DFT results

| formula | case | theory | remark | forward activation energy [eV] | reverse reaction barrier [eV] | reaction energy [eV] |
|---|---|---|---|---|---|---|
| an O dangling bond (backed by two Hf) near the interface of amorphous HfO2 on monolayer MoS2 | 1.2 Å into the amorphous HfO2 from interface 1, total charge 0, reaction: O-H → bare O + H on a nearby anion | HISS | one path at one site in one model; not checked against measurements | 1.02 | 0.20 | 0.82 |